Relaxed structures from a DFT study of Re on Si's site at the Frank partial of interstitial type in Si (Fd-3m)

They can include metastable forms and reference structures, such as a clean host or a free molecule. Learned potentials proposed many of the starting structures, and made any amorphous part.

The defect in the dipole's cell (ReSi623, net moment 1 μB), relaxed in r2SCAN:
624
Lattice="20.0514 -20.3168 -0.0005 20.2121 20.3168 -0.0013 0 0 15.3992" pbc="T T T"
Si 25.358 -12.395 0.016
Si 25.373 -10.051 0.049
Si 18.652 -9.758 0.018
Si 14.123 -9.157 0.007
Si 20.902 -9.01 0.034
Si 14.14 -6.766 0.042
Si 25.573 6.783 0.033
Si 18.8 9.018 0.033
Si 25.586 9.179 -0.001
Si 21.049 9.768 0.013
Si 14.333 12.4 0.019
Si 27.658 -9.524 0.089
Si 27.652 -7.141 0.1
Si 20.929 -6.659 0.068
Si 29.912 -6.562 0.103
Si 23.21 -5.973 0.083
Si 16.375 -5.896 0.063
Si 29.934 -4.163 0.141
Si 23.26 -3.598 0.112
Si 16.39 -3.516 0.11
Si 25.55 -2.899 0.131
Si 11.802 -2.811 0.118
Si 18.67 -2.738 0.114
Si 21.052 2.747 0.11
Si 27.996 2.791 0.07
Si 23.333 3.523 0.097
Si 16.457 3.602 0.128
Si 23.339 5.905 0.053
Si 16.499 5.978 0.09
Si 9.778 6.559 0.124
Si 18.779 6.667 0.068
Si 12.042 7.14 0.109
Si 12.038 9.522 0.09
Si 14.322 10.055 0.052
Si 25.734 -0.477 0.189
Si 18.726 -0.366 0.176
Si 21.006 0.374 0.167
Si 14.17 2.893 0.158
Si 9.758 4.162 0.172
Re 28.085 0.321 0.336
Si 14.18 0.472 0.271
Si 11.917 -0.295 0.423
Si 8.294 -1.338 1.476
Si 6.006 -1.136 1.604
Si 31.457 1.415 1.629
Si 33.694 -1.112 1.682
Si 5.947 1.125 1.661
Si 33.728 1.152 1.671
Si 3.837 1.954 1.749
Si 22.075 18.349 1.742
Si 19.736 -19.147 1.766
Si 6.384 -4.765 1.844
Si 8.503 -3.633 1.842
Si 35.811 -1.942 1.755
Si 37.8 1.98 1.754
Si 22.126 16.007 1.84
Si 19.926 19.158 1.764
Si 24.116 -16.063 1.875
Si 17.557 -15.994 1.85
Si 19.753 -15.204 1.864
Si 26.443 -13.253 1.941
Si 13.09 -13.192 1.881
Si 19.755 -12.872 1.903
Si 15.272 -12.223 1.898
Si 21.99 -12.145 1.92
Si 15.279 -9.866 1.93
Si 10.813 -9.568 1.896
Si 17.508 -9.013 1.947
Si 10.858 -7.19 1.891
Si 33.325 -4.729 1.904
Si 35.62 -4.245 1.877
Si 31.192 3.702 1.87
Si 6.361 4.738 1.899
Si 33.317 4.802 1.86
Si 28.848 7.223 1.891
Si 22.199 9.027 1.94
Si 28.89 9.601 1.895
Si 24.426 9.887 1.92
Si 17.703 12.153 1.918
Si 24.432 12.245 1.887
Si 19.937 12.882 1.898
Si 26.614 13.226 1.868
Si 13.249 13.262 1.942
Si 19.932 15.214 1.859
Si 28.741 -10.442 2.019
Si 22.014 -9.809 1.957
Si 24.29 -9.182 1.977
Si 30.998 -7.49 2.02
Si 24.315 -6.817 2.006
Si 17.527 -6.652 1.983
Si 26.596 -6.199 2.029
Si 12.981 -6.029 1.971
Si 19.791 -5.877 1.996
Si 12.971 -3.593 2.032
Si 19.83 -3.513 2.032
Si 22.122 -2.784 2.039
Si 15.234 -2.736 2.042
Si 24.506 2.737 2.014
Si 19.895 3.526 2.03
Si 26.768 3.581 1.988
Si 19.923 5.89 1.995
Si 26.74 6.036 1.951
Si 13.11 6.205 2.037
Si 22.187 6.664 1.974
Si 15.39 6.825 2.011
Si 8.695 7.495 2.033
Si 15.41 9.189 1.978
Si 17.685 9.818 1.955
Si 10.955 10.445 2.016
Si 26.64 -3.79 2.053
Si 28.916 -3.148 2.097
Si 22.193 -0.409 2.073
Si 24.496 0.341 2.083
Si 17.583 0.421 2.107
Si 17.605 2.797 2.053
Si 10.793 3.154 2.131
Si 13.072 3.797 2.073
Si 15.313 -0.341 2.167
Si 28.926 -0.68 2.385
Si 10.874 0.716 2.424
Si 8.82 -0.068 3.339
Si 30.922 0.059 3.444
Si 5.026 -1.925 3.552
Si 7.144 1.595 3.583
Si 34.681 1.948 3.614
Si 20.748 -18.344 3.697
Si 32.593 -1.584 3.654
Si 2.869 -1.159 3.658
Si 36.823 -1.144 3.682
Si 2.835 1.154 3.674
Si 36.826 1.169 3.685
Si 18.912 18.354 3.693
Si 20.828 -16.002 3.785
Si 23.046 -15.265 3.802
Si 16.471 -15.223 3.784
Si 23.079 -12.951 3.842
Si 16.436 -12.902 3.819
Si 18.648 -12.096 3.832
Si 11.959 -10.225 3.824
Si 9.708 -6.536 3.805
Si 5.179 -4.215 3.759
Si 9.727 -4.146 3.79
Si 32.259 -3.867 3.831
Si 7.444 3.879 3.82
Si 29.966 4.192 3.809
Si 34.516 4.238 3.776
Si 29.987 6.577 3.816
Si 32.127 7.729 3.808
Si 25.587 9.175 3.845
Si 27.742 10.255 3.819
Si 21.05 12.11 3.825
Si 27.785 12.619 3.798
Si 23.262 12.92 3.807
Si 16.613 12.958 3.841
Si 23.223 15.242 3.769
Si 16.642 15.272 3.803
Si 18.857 16.011 3.781
Si 25.359 -12.393 3.866
Si 25.376 -10.05 3.899
Si 18.654 -9.755 3.868
Si 27.661 -9.521 3.94
Si 14.121 -9.16 3.857
Si 20.903 -9.007 3.884
Si 14.139 -6.768 3.892
Si 20.931 -6.655 3.918
Si 23.21 -5.966 3.933
Si 16.375 -5.896 3.912
Si 23.339 3.521 3.934
Si 23.341 5.904 3.899
Si 16.499 5.978 3.938
Si 18.778 6.667 3.916
Si 25.576 6.778 3.875
Si 18.8 9.018 3.882
Si 12.039 9.523 3.939
Si 21.049 9.769 3.861
Si 14.323 10.055 3.901
Si 14.335 12.399 3.867
Si 27.66 -7.137 3.951
Si 29.922 -6.554 3.96
Si 29.945 -4.155 3.998
Si 23.261 -3.589 3.964
Si 16.391 -3.516 3.958
Si 25.549 -2.876 3.983
Si 11.801 -2.812 3.967
Si 18.673 -2.737 3.96
Si 18.74 -0.365 4.014
Si 21.028 0.375 3.996
Si 21.057 2.747 3.954
Si 27.904 2.842 3.954
Si 14.169 2.892 4.006
Si 16.457 3.602 3.975
Si 9.757 4.162 4.021
Si 9.778 6.559 3.973
Si 12.042 7.14 3.958
Si 25.561 -0.45 4.074
Si 14.178 0.471 4.118
Si 27.818 0.336 4.219
Si 11.916 -0.296 4.271
Si 8.289 -1.338 5.327
Si 31.419 1.357 5.392
Si 6 -1.136 5.457
Si 5.942 1.125 5.514
Si 33.7 1.153 5.514
Si 19.747 -19.149 5.626
Si 35.867 -1.949 5.63
Si 33.769 -1.108 5.582
Si 3.829 1.953 5.604
Si 37.816 1.98 5.623
Si 22.075 18.349 5.593
Si 19.926 19.157 5.618
Si 24.114 -16.065 5.725
Si 17.561 -15.994 5.704
Si 19.756 -15.204 5.716
Si 13.085 -13.202 5.729
Si 15.268 -12.228 5.747
Si 10.811 -9.568 5.747
Si 10.858 -7.19 5.74
Si 6.383 -4.764 5.694
Si 35.629 -4.248 5.729
Si 8.502 -3.633 5.692
Si 31.196 3.659 5.702
Si 6.359 4.737 5.748
Si 33.312 4.789 5.708
Si 28.839 7.226 5.747
Si 28.887 9.602 5.746
Si 24.43 12.246 5.735
Si 19.939 12.882 5.748
Si 26.612 13.227 5.718
Si 19.934 15.214 5.71
Si 22.127 16.007 5.69
Si 26.442 -13.254 5.79
Si 19.756 -12.872 5.754
Si 21.991 -12.145 5.77
Si 15.277 -9.871 5.779
Si 22.014 -9.809 5.806
Si 24.289 -9.182 5.826
Si 17.505 -9.016 5.796
Si 17.524 -6.654 5.833
Si 12.981 -6.029 5.82
Si 19.787 -5.88 5.846
Si 33.335 -4.736 5.753
Si 19.922 5.891 5.842
Si 26.723 6.052 5.814
Si 22.185 6.665 5.82
Si 22.198 9.028 5.788
Si 15.412 9.187 5.827
Si 17.687 9.817 5.805
Si 24.425 9.887 5.767
Si 17.705 12.152 5.768
Si 13.255 13.256 5.794
Si 28.742 -10.444 5.868
Si 31.003 -7.495 5.871
Si 24.313 -6.818 5.855
Si 26.593 -6.199 5.876
Si 26.633 -3.79 5.901
Si 12.971 -3.593 5.881
Si 19.822 -3.517 5.882
Si 22.111 -2.786 5.891
Si 15.234 -2.736 5.889
Si 22.144 -0.41 5.941
Si 17.583 0.421 5.947
Si 24.478 2.749 5.877
Si 17.604 2.797 5.9
Si 19.893 3.526 5.875
Si 26.734 3.616 5.867
Si 13.074 3.797 5.922
Si 13.111 6.204 5.885
Si 15.391 6.824 5.861
Si 8.695 7.493 5.883
Si 10.956 10.442 5.866
Si 28.91 -3.143 5.951
Si 15.314 -0.341 6.011
Si 24.414 0.351 5.975
Si 10.794 3.153 5.98
Si 28.839 -0.701 6.23
Si 10.877 0.715 6.272
Si 8.824 -0.068 7.186
Si 30.858 0.076 7.238
Si 5.018 -1.925 7.405
Si 7.149 1.595 7.43
Si 32.535 -1.584 7.479
Si 2.859 -1.161 7.516
Si 2.83 1.153 7.534
Si 36.805 1.17 7.538
Si 34.652 1.943 7.463
Si 20.742 -18.347 7.563
Si 20.827 -16.004 7.638
Si 16.468 -15.227 7.634
Si 5.178 -4.214 7.611
Si 9.728 -4.146 7.639
Si 36.848 -1.142 7.557
Si 29.97 4.171 7.644
Si 34.511 4.235 7.627
Si 27.784 12.62 7.648
Si 23.222 15.241 7.621
Si 18.86 16.01 7.634
Si 18.93 18.353 7.559
Si 23.045 -15.266 7.653
Si 23.078 -12.952 7.692
Si 16.433 -12.905 7.669
Si 25.358 -12.396 7.716
Si 18.645 -12.099 7.682
Si 11.957 -10.229 7.672
Si 25.374 -10.053 7.748
Si 18.651 -9.758 7.718
Si 14.119 -9.163 7.707
Si 20.9 -9.01 7.733
Si 14.137 -6.771 7.742
Si 9.708 -6.536 7.655
Si 32.253 -3.875 7.672
Si 7.444 3.879 7.669
Si 29.991 6.563 7.658
Si 25.561 6.796 7.73
Si 32.125 7.724 7.655
Si 18.8 9.018 7.733
Si 25.58 9.186 7.698
Si 21.049 9.767 7.712
Si 27.74 10.257 7.67
Si 21.049 12.109 7.677
Si 14.339 12.395 7.718
Si 23.262 12.919 7.658
Si 16.617 12.956 7.693
Si 16.645 15.269 7.656
Si 27.658 -9.524 7.788
Si 27.655 -7.142 7.797
Si 20.925 -6.66 7.767
Si 29.919 -6.561 7.807
Si 23.204 -5.972 7.782
Si 16.372 -5.899 7.761
Si 29.94 -4.163 7.84
Si 23.247 -3.596 7.814
Si 16.386 -3.519 7.808
Si 25.532 -2.887 7.833
Si 11.803 -2.811 7.817
Si 18.665 -2.739 7.81
Si 21.038 2.75 7.807
Si 27.899 2.832 7.801
Si 23.314 3.532 7.791
Si 16.459 3.601 7.825
Si 23.33 5.913 7.752
Si 16.5 5.978 7.789
Si 9.779 6.557 7.822
Si 18.78 6.666 7.766
Si 12.043 7.137 7.807
Si 12.041 9.518 7.786
Si 14.325 10.052 7.751
Si 25.525 -0.464 7.934
Si 18.711 -0.367 7.867
Si 20.983 0.377 7.851
Si 14.171 2.893 7.856
Si 9.758 4.16 7.87
Si 14.183 0.471 7.967
Si 11.92 -0.296 8.12
Si 27.783 0.31 8.073
Si 8.294 -1.338 9.174
Si 31.362 1.345 9.24
Si 6.006 -1.136 9.304
Si 33.716 -1.114 9.42
Si 5.951 1.125 9.363
Si 33.65 1.147 9.356
Si 19.719 -19.149 9.486
Si 6.383 -4.764 9.544
Si 8.503 -3.632 9.541
Si 35.827 -1.944 9.475
Si 3.84 1.954 9.452
Si 37.779 1.975 9.486
Si 31.188 3.652 9.549
Si 22.126 16.006 9.543
Si 22.068 18.349 9.456
Si 19.916 19.157 9.49
Si 24.116 -16.064 9.575
Si 17.555 -15.998 9.556
Si 19.751 -15.207 9.567
Si 26.442 -13.255 9.64
Si 13.081 -13.206 9.578
Si 19.752 -12.875 9.603
Si 15.264 -12.231 9.596
Si 21.987 -12.148 9.62
Si 15.274 -9.873 9.629
Si 10.81 -9.57 9.595
Si 17.503 -9.019 9.646
Si 10.857 -7.191 9.589
Si 33.333 -4.737 9.598
Si 35.625 -4.247 9.577
Si 6.361 4.736 9.598
Si 33.306 4.784 9.558
Si 28.843 7.216 9.591
Si 22.197 9.029 9.642
Si 28.888 9.596 9.592
Si 24.423 9.89 9.622
Si 17.704 12.153 9.623
Si 24.43 12.248 9.588
Si 19.938 12.882 9.6
Si 26.612 13.228 9.568
Si 13.254 13.254 9.641
Si 19.932 15.214 9.564
Si 28.742 -10.447 9.716
Si 22.01 -9.813 9.655
Si 24.285 -9.188 9.674
Si 31.005 -7.507 9.712
Si 24.306 -6.825 9.703
Si 17.52 -6.657 9.682
Si 26.586 -6.211 9.723
Si 12.98 -6.03 9.67
Si 19.782 -5.884 9.695
Si 26.619 -3.804 9.746
Si 12.971 -3.593 9.732
Si 19.814 -3.521 9.732
Si 22.1 -2.791 9.741
Si 15.233 -2.736 9.741
Si 24.462 2.752 9.724
Si 19.891 3.527 9.734
Si 26.718 3.623 9.704
Si 19.921 5.891 9.696
Si 26.718 6.058 9.656
Si 13.111 6.204 9.736
Si 22.183 6.666 9.678
Si 15.392 6.824 9.712
Si 8.695 7.492 9.732
Si 15.411 9.188 9.68
Si 17.687 9.817 9.657
Si 10.957 10.433 9.713
Si 28.895 -3.164 9.79
Si 22.105 -0.413 9.784
Si 17.579 0.421 9.807
Si 24.357 0.355 9.809
Si 17.602 2.797 9.755
Si 10.794 3.153 9.83
Si 13.074 3.796 9.773
Si 15.311 -0.341 9.866
Si 28.815 -0.722 10.063
Si 10.879 0.716 10.122
Si 8.826 -0.07 11.036
Si 30.809 0.066 11.11
Si 5.031 -1.926 11.253
Si 32.502 -1.584 11.336
Si 7.152 1.595 11.281
Si 34.571 1.924 11.335
Si 20.753 -18.345 11.401
Si 2.876 -1.16 11.362
Si 36.782 -1.146 11.423
Si 2.839 1.153 11.376
Si 36.744 1.168 11.399
Si 18.881 18.357 11.418
Si 20.828 -16.002 11.487
Si 23.045 -15.266 11.503
Si 16.459 -15.233 11.484
Si 23.077 -12.952 11.542
Si 16.427 -12.91 11.518
Si 18.64 -12.103 11.531
Si 11.957 -10.228 11.521
Si 9.709 -6.536 11.504
Si 5.179 -4.215 11.461
Si 9.728 -4.146 11.489
Si 32.25 -3.88 11.517
Si 7.445 3.88 11.519
Si 29.969 4.166 11.492
Si 34.5 4.224 11.478
Si 29.992 6.56 11.507
Si 32.124 7.724 11.503
Si 25.583 9.182 11.549
Si 27.742 10.255 11.517
Si 21.05 12.11 11.527
Si 27.785 12.619 11.496
Si 23.262 12.92 11.51
Si 16.611 12.96 11.545
Si 23.224 15.241 11.472
Si 16.636 15.275 11.509
Si 18.851 16.012 11.485
Si 25.357 -12.398 11.565
Si 25.372 -10.055 11.597
Si 18.648 -9.762 11.567
Si 27.657 -9.531 11.637
Si 14.119 -9.163 11.556
Si 20.897 -9.014 11.583
Si 27.653 -7.152 11.642
Si 14.137 -6.771 11.592
Si 20.921 -6.664 11.617
Si 29.919 -6.587 11.647
Si 23.199 -5.978 11.63
Si 16.372 -5.898 11.612
Si 27.876 2.85 11.635
Si 23.336 5.908 11.607
Si 16.499 5.978 11.64
Si 18.778 6.667 11.619
Si 25.567 6.789 11.584
Si 18.8 9.018 11.584
Si 12.04 9.52 11.638
Si 21.048 9.769 11.564
Si 14.322 10.056 11.603
Si 14.332 12.401 11.572
Si 29.942 -4.2 11.657
Si 23.238 -3.603 11.663
Si 16.387 -3.518 11.659
Si 25.521 -2.898 11.675
Si 11.802 -2.811 11.667
Si 18.666 -2.739 11.664
Si 18.72 -0.366 11.726
Si 20.998 0.376 11.72
Si 21.047 2.748 11.663
Si 14.17 2.893 11.707
Si 23.328 3.525 11.657
Si 16.457 3.602 11.678
Si 9.759 4.161 11.721
Si 9.779 6.558 11.673
Si 12.043 7.138 11.658
Si 25.446 -0.478 11.754
Si 27.663 0.337 11.806
Si 14.18 0.472 11.82
Si 11.918 -0.296 11.971
Si 8.298 -1.338 13.025
Si 6.009 -1.136 13.155
Si 5.951 1.125 13.212
Si 33.553 1.14 13.242
Si 31.236 1.288 13.185
Si 19.734 -19.148 13.318
Si 35.746 -1.93 13.35
Si 33.606 -1.116 13.326
Si 3.84 1.954 13.3
Si 37.797 1.978 13.307
Si 22.076 18.348 13.293
Si 19.928 19.157 13.319
Si 24.116 -16.063 13.424
Si 17.556 -15.996 13.402
Si 19.752 -15.204 13.415
Si 13.076 -13.211 13.426
Si 15.261 -12.234 13.445
Si 10.812 -9.567 13.445
Si 10.858 -7.19 13.439
Si 6.385 -4.766 13.394
Si 35.611 -4.241 13.43
Si 8.504 -3.633 13.391
Si 31.168 3.629 13.405
Si 6.361 4.737 13.448
Si 33.292 4.776 13.401
Si 28.849 7.222 13.441
Si 28.89 9.6 13.44
Si 24.432 12.246 13.438
Si 19.937 12.882 13.449
Si 26.614 13.225 13.418
Si 19.931 15.214 13.411
Si 22.126 16.006 13.391
Si 26.442 -13.255 13.49
Si 19.753 -12.873 13.452
Si 21.989 -12.146 13.469
Si 15.274 -9.875 13.478
Si 22.012 -9.81 13.505
Si 24.29 -9.185 13.524
Si 17.503 -9.019 13.496
Si 17.522 -6.657 13.533
Si 12.981 -6.029 13.52
Si 19.785 -5.883 13.547
Si 33.318 -4.724 13.459
Si 19.922 5.89 13.546
Si 26.732 6.051 13.51
Si 22.185 6.666 13.528
Si 22.198 9.029 13.491
Si 15.41 9.188 13.529
Si 17.685 9.817 13.506
Si 24.426 9.888 13.472
Si 17.703 12.153 13.47
Si 13.245 13.264 13.497
Si 28.74 -10.445 13.568
Si 30.998 -7.501 13.57
Si 24.31 -6.82 13.552
Si 26.595 -6.213 13.569
Si 26.623 -3.801 13.594
Si 12.971 -3.593 13.582
Si 19.82 -3.519 13.584
Si 28.93 -3.197 13.597
Si 22.108 -2.79 13.596
Si 15.233 -2.736 13.592
Si 24.494 2.731 13.584
Si 17.603 2.797 13.605
Si 19.892 3.526 13.584
Si 26.75 3.608 13.579
Si 13.073 3.797 13.623
Si 13.11 6.205 13.587
Si 15.391 6.825 13.562
Si 8.695 7.492 13.582
Si 10.955 10.437 13.566
Si 22.147 -0.414 13.651
Si 15.312 -0.341 13.717
Si 24.424 0.329 13.71
Si 17.58 0.421 13.66
Si 10.794 3.154 13.68
Si 28.561 -0.769 13.762
Si 10.878 0.717 13.973
Si 8.826 -0.068 14.887
Si 5.028 -1.926 15.101
Si 7.151 1.595 15.131
Si 34.629 1.942 15.135
Si 20.75 -18.344 15.244
Si 32.331 -1.525 15.237
Si 2.871 -1.159 15.207
Si 36.821 -1.142 15.238
Si 30.562 0.187 15.176
Si 2.837 1.154 15.223
Si 36.788 1.172 15.218
Si 18.91 18.354 15.244
Si 20.828 -16.001 15.335
Si 16.46 -15.227 15.33
Si 5.179 -4.215 15.309
Si 9.728 -4.147 15.339
Si 29.985 4.224 15.347
Si 34.501 4.234 15.319
Si 27.786 12.617 15.347
Si 23.224 15.241 15.32
Si 18.852 16.011 15.331
Si 23.046 -15.264 15.352
Si 23.078 -12.951 15.391
Si 16.43 -12.905 15.366
Si 18.644 -12.099 15.381
Si 11.963 -10.217 15.372
Si 9.709 -6.537 15.355
Si 32.243 -3.847 15.384
Si 7.445 3.88 15.369
Si 30.011 6.592 15.358
Si 32.138 7.741 15.356
Si 27.744 10.253 15.367
Si 21.05 12.11 15.376
Si 23.263 12.919 15.359
Si 16.611 12.959 15.391
Si 16.636 15.274 15.353
